{"formula": "adsorbate-free Si(001)-2×1 with SB steps in the rebonded configuration", "case": "reaction SiH3Cl(g) → SiH2Cl* + H* (dissociative adsorption) at the two atoms of the upper terrace's last dimer (bare Si and bare Si), 4.73 nm² slab cell", "xc": "transition-state theory on rev-vdW-DF2//r²SCAN+rVV10", "remark": "r2SCAN+rVV10 missed its lab check on barriers; the steps were kept buckled, though a level form with spins is lower in some methods", "log10(rate/s⁻¹) per free site from the gas at 1 Torr, 400 °C": 2.5, "log10(rate/s⁻¹) per free site from the gas at 1 Torr, 600 °C": 2.4, "log10(rate/s⁻¹) per free site from the gas at 1 Torr, 800 °C": 2.3, "log10(rate/s⁻¹) per free site from the gas at 1 Torr, 1000 °C": 2.3, "log10 of the rate coefficient in s⁻¹ for crossing the barrier out of the adsorbed state at 400 °C": 9.9, "log10 of the rate coefficient in s⁻¹ for crossing the barrier out of the adsorbed state at 600 °C": 10.2}